Simulation summary

At the PET-MAD-S 1.6 (machine-learned potential) level, HfTiCu (space group No. 129) (biaxial ε∥ = +0.75%, (110) plane) shows a ΔE vs. the undeformed cell of 0.969 meV per atom and a mean biaxial stress (tension positive) of 1.246 GPa.
According to PET-OMat-S (machine-learned potential), MoNi7 (space group No. 187) (biaxially strained by +1% in the (0001) plane, cell otherwise fixed) has a ΔE vs. the undeformed cell of 3.399 meV per atom and a mean biaxial stress (tension positive) of 4.729 GPa.
According to PET-OMAD-S (machine-learned potential), Cu2HgSnSTe3 (space group No. 8) (+3% axial strain in the [010] direction) has a ΔE vs. the undeformed cell of 4.064 meV per atom and a stress along the uniaxial loading direction (positive for tension) of 1.568 GPa.
At the PET-OMat-S (machine-learned potential) level, LaY3Co2In2 (space group No. 8) (biaxially strained by +2% in the (001) plane, cell otherwise fixed) shows a ΔE vs. the undeformed cell of 7.254 meV per atom and a mean biaxial stress (tension positive) of 2.216 GPa.
According to DFT (PBEsol), Ca2Ga2O5 (space group No. 46) (biaxial ε∥ = -2%, (001) plane) has a ΔE vs. the undeformed cell of 9.206 meV per atom and a mean biaxial stress (tension positive) of -5.985 GPa.
According to PET-OMat-S (machine-learned potential), WCu5 (space group No. 38) (biaxial ε∥ = -3%, (100) plane) has a ΔE vs. the undeformed cell of 25.86 meV per atom and a mean biaxial stress (tension positive) of -11.81 GPa.
At the PET-OMat-S (machine-learned potential) level, Mo2IrAg2Pt3 (space group No. 25) (under uniaxial strain of -3% in the [001] direction, other dimensions fixed) shows a ΔE vs. the undeformed cell of 15.14 meV per atom and a stress along the uniaxial loading direction (positive for tension) of -10.62 GPa.
According to DFT (r2SCAN), ZnO2 (space group Pa-3) (-1.5% uniaxial strain along [111]) has a ΔE vs. the undeformed cell of 1.293 meV per atom and a stress along the uniaxial loading direction (positive for tension) of -2.699 GPa.